DFT results

r²SCAN gives AcS2 [P4/mbm, #127] a ΔH_f of -2.2 eV/atom.
r2SCAN+rVV10 gives Ge2Se5 [C2] a ΔH_f of -0.2 eV/atom.
r²SCAN predicts that TiMo6Se8 [R-3, #148] has a ΔH_f of -0.6 eV/atom.
r²SCAN gives Sr2YPSe6 [P-1, #2] a ΔH_f of -1.5 eV/atom.
r2SCAN+rVV10 gives Bi2CrSbS6 [Pmn21, #31] a ΔH_f of -0.5 eV/atom.
r2SCAN+U predicts that CuFeRh2O5 [Cmcm, #63] has a ΔH_f of -1.0 eV/atom.
r²SCAN predicts that Mg3Mn2N4 [C2/c, #15] has a ΔH_f of -0.7 eV/atom.
r²SCAN gives Li11CoGa4 [P-43m, #215] a ΔH_f of -0.2 eV/atom.
r2SCAN+U predicts that Gd3TiO6 [R-3, #148] has a ΔH_f of -3.7 eV/atom.
r²SCAN gives Mg2ZnP2 [P3m1] a ΔH_f of -0.6 eV/atom.
r²SCAN gives Be3Zn3P4 [P-43m, #215] a ΔH_f of -0.1 eV/atom.
r²SCAN gives GaSi [P-1, #2] a ΔH_f of 0.0 eV/atom.
r2SCAN+U predicts that HfV2O5 [P21/c] has a ΔH_f of -3.0 eV/atom.
r2SCAN+rVV10 gives MgMn2Rh2P4 [P21/m, #11] a ΔH_f of -0.6 eV/atom.
r²SCAN gives Sc2NiGa [Fm-3m, #225] a ΔH_f of -0.6 eV/atom.
r²SCAN gives FeAlGe2 [R-3m] a ΔH_f of 0.0 eV/atom.
r²SCAN predicts that SiTe3 [P41, #76] has a ΔH_f of -0.1 eV/atom.
r²SCAN gives Mg6Ti8N7 [R-3m, #166] a ΔH_f of -1.3 eV/atom.
r2SCAN+rVV10 gives Bi (bismuth) [P63mc, #186] a ΔH_f of 0.0 eV/atom.
r²SCAN predicts that Mn6RuSn [P4/m, #83] has a ΔH_f of -0.1 eV/atom.
r2SCAN+rVV10 predicts that BeGaSiP3 [C2] has a ΔH_f of -0.5 eV/atom.
r²SCAN predicts that Hf3O4H4 [P2/c] has a ΔH_f of -2.2 eV/atom.
r2SCAN+rVV10 predicts that ZnInSbTe [R3m, #160] has a ΔH_f of -0.3 eV/atom.
r2SCAN+rVV10 gives MgIn2SnP4 [I-42m, #121] a ΔH_f of -0.4 eV/atom.